1. Ag2SiTe3 (space group Imm2, No. 44): r2SCAN bulk modulus 45 GPa
2. Fe5Cd (space group Cmmm, No. 65): MACE-MPA-0 (machine-learned potential) bulk modulus 147 GPa
3. RuCu5Pd3 (space group Imm2, No. 44): SevenNet-0 (machine-learned potential) bulk modulus 153 GPa
4. CuAgHgSnTe4 (space group I-4, No. 82): SevenNet-0 (machine-learned potential) bulk modulus 40 GPa
5. Cd6SSeTe4 (space group Cm): PBEsol bulk modulus 26 GPa
6. Ni4Cd3Al (space group I4/mmm, No. 139), with the lattice vectors of Pd4Cd3Al: r2SCAN (remark: doubtful) bulk modulus 55 GPa
7. CoCu2AuIn2 (space group P-4m2, No. 115): MACE-MPA-0 (machine-learned potential) bulk modulus 90 GPa
8. PtPd2Al (space group P4/mmm, No. 123): r2SCAN bulk modulus 204 GPa
9. wurtzite BeTe (space group P63mc): r2SCAN bulk modulus 59 GPa [experiment: BeTe (F-43m): bulk modulus = 66.8 GPa]
10. LaMo2SiGeC (space group P4mm, No. 99): r2SCAN bulk modulus 168 GPa
11. Ti2NbMoCo4Al4 (space group Cm, No. 8): SevenNet-l3i5 (machine-learned potential) bulk modulus 155 GPa
12. Pb2SiGe2 (space group R3m, No. 160): PET-OMat-S (machine-learned potential) bulk modulus 40 GPa
13. Hg2Zn3S5 (space group R3m, No. 160): PET-OMAD-S (machine-learned potential) bulk modulus 67 GPa
14. Rb2TlAuH6 (space group Fm-3m, No. 225): r2SCAN bulk modulus 26 GPa
15. Co2MnGa (space group P4/mmm, No. 123), initialized in form 2 of P4/mmm: SevenNet-l3i5 (machine-learned potential) (remark: doubtful: it relaxed to a cell whose proportions differ from the given one's by over 8%) bulk modulus 115 GPa
16. LuZrSi2 (space group Amm2), on the lattice of YLuSi2: r2SCAN bulk modulus 75 GPa
17. Sc3VRu4 (space group R-3m): PET-OMat-S (machine-learned potential) bulk modulus 159 GPa
18. Ni5In2Pb (space group I4/mmm, No. 139): PBEsol bulk modulus 146 GPa
19. InSc3STe5 (space group Cm, No. 8): r2SCAN+rVV10 bulk modulus 28 GPa
20. CuCoNiSn2 (space group P3m1): MACE-MPA-0 (machine-learned potential) bulk modulus 111 GPa
21. Sr3MnO (space group Pm-3m): PBEsol bulk modulus 38 GPa
22. PtFe4Ni3 (space group C2): PET-OMat-S (machine-learned potential) bulk modulus 163 GPa
23. V8Ir (space group I4/mmm, No. 139): PET-OMat-S (machine-learned potential) bulk modulus 197 GPa
24. CsErS2 (space group P63/mmc, No. 194): PET-OMat-S (machine-learned potential) (remark: not the ground state) bulk modulus 42 GPa
25. Ti2MoIr2CoAl2 (space group P-4m2, No. 115): PBEsol bulk modulus 218 GPa
26. PbGe11 (space group C222): SevenNet-0 (machine-learned potential) bulk modulus 42 GPa
27. BaPb (space group P-1, No. 2): r2SCAN bulk modulus 27 GPa
28. K2PbI4 (space group Imma): PBEsol bulk modulus 16 GPa
29. InAlPBi (space group P3m1): PET-OMat-S (machine-learned potential) bulk modulus 41 GPa
30. Mg2PdCu3 (space group R-3m, No. 166): EAM (force field) bulk modulus 106 GPa
31. V5CdC2 (space group Immm, No. 71): PBEsol bulk modulus 214 GPa
32. CrFe2Ni5 (space group I4/mmm, No. 139): r2SCAN (remark: doubtful: it relaxed to a cell whose proportions differ from the given one's by over 8%) bulk modulus 177 GPa